Simulation summary

[transition-state theory on rev-vdW-DF2//r²SCAN+rVV10 (no better than guessing on published processes)] TiN(111), with a full layer of F in the places of the next N versus amorphous SiO2 with 4.1 OH per nm², initial uptake of MoOCl4 with no inhibitor, precursor pressure of 10 Pa (remark: this method missed its lab check on sticking probabilities; first steps on ideal surfaces, not a film's selectivity; one patch of a glass that a learned potential made; the limits are for a further step that takes 1 s or no time; the slab has a lower form; this approach missed its lab check on selectivity): lower limit of log10 of the uptake rate on F-covered TiN over that on SiO2 (550 °C) = -3.8, upper limit of log10 of the uptake rate on F-covered TiN over that on SiO2 (550 °C) = -1.8